Computed values

ScNiGa5 (P4/mmm) by r2SCAN → elastic stiffness constant C11 190 GPa, elastic stiffness constant C12 32.3 GPa, elastic stiffness constant C13 64.6 GPa, elastic stiffness constant C33 181 GPa, elastic stiffness constant C44 37.8 GPa, elastic stiffness constant C66 46.5 GPa
NbV5Ru4 (P4/mmm) by r2SCAN → zz component of the Nb electric-field-gradient tensor in its principal axis system 6.36 ×10²¹ V/m², EFG asymmetry parameter η at the Nb site 0.00, magnitude of CQ(Nb) 49.2 MHz, frequency of the uppermost Nb NQR line 8.20 MHz